| Formula | Space group | System | Method | Remark | Result |
|---|---|---|---|---|---|
| Ag2Cu2O3 (silver copper oxide) | I41/amd, tetragonal | at 6 GPa | DFT-PBEsol | doubtful | total magnetic moment per atom 0.06 μB per atom |
| ZrV2C2 | Immm | - | DFT-PBEsol | - | enthalpy of formation -0.71 eV/atom |